First-principles data

We ran rSCAN on a sheet of TaNbS4 and found that its work function is 6.21 eV.